DFT results

Calculations on CeCoGe3 (I4mm, #107) with DFT (PBEsol) yield a density of states within about 0.2 eV of the Fermi level of 1.289 states/eV per atom.

Calculations on SrMgZnSi2 (I-4m2, #119) (lattice fixed to that of SrAgZnSi2) with OFR2 yield a density of states within about 0.2 eV of the Fermi level of 0.205 states/eV per atom.